Simulation summary

Crystal; Space group; System; Functional; Remark; Result
MgBeSi2P4; I-4, #82; In dopant on a Si site (site 1 of 2), site fraction 1/10; PBEsol; doubtful: the moment doesn't fit the electron count, so bands are partly filled on this k-mesh; "total magnetization of the cell 0.813 μ_B; maximum atom-resolved spin moment 0.046 μ_B"
CuAgAl2O4; P2/m; -; HSE06; -; "mass density 5.725 g/cm3; mean nearest-neighbour distance 1.910 Å; mean interatomic distance between copper and its 2 nearest neighbouring atoms 1.914 Å; mean interatomic distance between silver and its 2 nearest neighbouring atoms 2.050 Å"
V3Ir; Fm-3m; (110) surface, 4.2 Å film; optB88-vdW; -; DOS within ~0.2 eV of EF 1.044 states/eV per atom
YAgZrS4; Imma, #74; -; PET-OMat-S (machine-learned potential); -; bulk modulus B0 62 GPa